TaMoS$_{2}$Se$_{2}$ in #187, antimony replacing molybdenum (Sb$_{Mo}$), 1 of 4 replaced by rev-vdW-DF2 (remark: doubtful) -> N(E) within ~0.4 eV of E$_{F}$ 0.528 states/eV per atom
ThRu$_{2}$Ge$_{2}$ in #139, arsenic replacing germanium (As$_{Ge}$), 1 of 10 replaced by r2SCAN -> a-axis lattice constant 4.279 angstrom, lattice constant c 9.950 angstrom, ⟨d$_{NN}$⟩ (dopant site, 5-fold coordination) 2.470 angstrom, change in cell volume per atom -0.045 %
InGaN$_{2}$(11$\bar{2}$0) slab in #156, film 5.0 angstroms in thickness by PET-MAD-S 1.6 (machine-learned potential) -> surface energy γ 1.53 J m-2
rock-salt ScP(110) slab, film 3.7 angstroms in thickness by PBEsol -> nearest-neighbor distance averaged over all atoms 2.486 angstrom, z$_{max}$ − z$_{min}$ of the slab's atomic positions 2.061 angstrom, shortest interatomic contact 2.486 angstrom
Sn2Ge2SeS3, sheet by r2SCAN+rVV10 (remark: doubtful) -> IP 4.93 eV
tetragonal SnBaF4, atomically thin sheet, 1 monolayer by RPBE+D3 (remark: doubtful: it includes the strain energy of another functional's geometry) -> heat of formation -3.05 eV per atom
Mg5Zn3O8 in I4/mmm by optB88-vdW (remark: doubtful: it includes the strain energy of another functional's geometry) -> E$_{mix}$ (ref. ZnO and MgO, both Fm$\bar{3}$m) -3.838 meV per atom
LiCuS in #131 by PBEsol -> wavenumber of the lowest-lying optical phonon at the Brillouin zone centre (negative if imaginary) 61.01 cm⁻¹
K$_{2}$MoCl$_{6}$(111) slab in #225, film 11.2 angstroms in thickness by PBEsol -> work function Φ 5.14 eV
AlIn$_{2}$GaO$_{6}$ in #146 by PBE -> hole conductivity effective mass (directional harmonic mean) 1.663 m0, Hill shear modulus 79.18 GPa, polycrystalline Young's modulus (Hill) 204.3 GPa, C$_{11}$ 320.2 GPa, C$_{12}$ 142.1 GPa, C$_{13}$ 85.59 GPa
Sn3PbO4 in I4mm by SevenNet-l3i5+D3(BJ) (machine-learned potential) -> average volume per atom 18.2 Å³ per atom
LiI(001) slab in #225, film 14.8 angstroms in thickness by MACE-MPA-0 (machine-learned potential) -> surface energy γ 0.09 J m-2